compound & symmetry & case & theory & median free path of the heat carriers [nm] & median group velocity vg of the heat carriers [km s⁻¹] & median phonon lifetime (heat-carrying modes) [ps] \\
\hline
Ruddlesden-Popper SrLa2Al2O7 & #139 & at 600 kelvin & DFT-r2SCAN & 4.0 & 3.5 & 1.6 \\
GeSbSe & #52 & at 300 kelvin & r2SCAN+rVV10 & 62 & 1.4 & 34 \\